Simulation summary

With DFT-r2SCAN, we obtain for barium zinc oxide (Ba$_3$ZnO$_4$) (Cmm2) a ρ$_{calc}$ of 6.02 g cm⁻³ and a crystal binding energy relative to isolated atoms of 4.80 eV per atom. With DFT-r2SCAN, we obtain for Sc7As3Se (P4/nmm) a cell volume per atom of 20 Å^3/atom. Calculations on the (112) surface of NbInAl2 (I4/mmm) with DFT-PBEsol yield a surface energy of 1.4 J/m2. With r2SCAN+D4, we obtain for lithium zirconium iridium telluride (Li$_3$Zr$_2$Ir$_4$Te$_{12}$) (P2/m) a magnetic moment of 0.0 Bohr magnetons per atom. Calculations on BiAlB$_2$O$_6$ (R$\bar{3}$) with DFT-HSE06 yield a calculated bandgap of 5.6 eV. Calculations on Sc2Si3 (Cmcm) with DFT-r2SCAN yield a magnetic moment of 0.0 Bohr magnetons per atom. With r2SCAN+rVV10, we obtain for phosphorus(III) oxide (P2$_1$/m) a ρ$_{calc}$ of 2.46 g cm⁻³, an energy relative to competing phases of 191 meV atom⁻¹ and a crystal binding energy relative to isolated atoms of 4.75 eV per atom. Experimentally, P4O6 (P21/m) has a density of 2.13 g/cm³ (monoclinic) and a cohesive energy of 4393.7 kJ/mol (enthalpy of atomisation at 298 K). With DFT-r2SCAN, we obtain for CsY$_2$Au$_6$ intermetallic (P6/mmm) a shear modulus μ of 15 GPa and a tensile modulus of 40 GPa.